Task: estimate the r²SCAN result for the lanthanum silver tin selenide La3AgSnSe7 [P63, hexagonal].
Answer: (∂E_g/∂T)_V at 300 K -0.74 meV/K, zero-point vibrational correction to the bandgap without lattice expansion -114 meV and phonon-induced band gap shift at 300 K (fixed lattice, including zero-point motion) -275 meV

Task: estimate the r²SCAN result for olivine-type calcium thiosilicate.
Answer: dE_g/dT due to thermal expansion at 300 K -0.02 meV/K, band gap shift due to zero-point lattice expansion -2 meV and lattice-expansion term of the band-gap renormalisation at 300 K -7 meV

Q: What does r²SCAN give for 3R-molybdenum diselenide?
A: The (∂E_g/∂T)_V at 300 K is -0.20 meV/K, the zero-point vibrational correction to the bandgap without lattice expansion is -32 meV and the phonon-induced band gap shift at 300 K (fixed lattice, including zero-point motion) is -73 meV.

Q: What does r²SCAN give for the aluminum bismuth antimonide Al2BiSb [I-42d, tetragonal]?
A: The (∂E_g/∂T)_V at 300 K is -0.32 meV/K, the zero-point vibrational correction to the bandgap without lattice expansion is -36 meV and the phonon-induced band gap shift at 300 K (fixed lattice, including zero-point motion) is -111 meV.

Q: What does r²SCAN give for the yttrium hafnium sulfide Y2HfS5 [Pnma, orthorhombic]?
A: The dE_g/dT due to thermal expansion at 300 K is 0.10 meV/K, the band gap shift due to zero-point lattice expansion is 13 meV and the lattice-expansion term of the band-gap renormalisation at 300 K is 34 meV.

Task: estimate the r²SCAN result for the barium palladium sulfide BaPd2S4 [P21/m, monoclinic].
Answer: slope of E_g(T) at T = 300 K -0.42 meV/K, zero-point motion correction to the bandgap -86 meV, band gap renormalization at 300 K -175 meV, band gap shift ΔE_g at 300 K relative to 0 K -89 meV and average high-frequency dielectric constant ε_∞ 9.00

Q: What does r²SCAN give for Al6Cd4O12Te [I-43m, cubic]?
A: The dE_g/dT due to thermal expansion at 300 K is -0.02 meV/K, the band gap shift due to zero-point lattice expansion is -33 meV and the lattice-expansion term of the band-gap renormalisation at 300 K is -31 meV.

Task: estimate the r²SCAN result for chalcopyrite zinc germanium phosphide [I-42d, tetragonal].
Answer: dE_g/dT due to thermal expansion at 300 K 0.02 meV/K, band gap shift due to zero-point lattice expansion 7 meV and lattice-expansion term of the band-gap renormalisation at 300 K 10 meV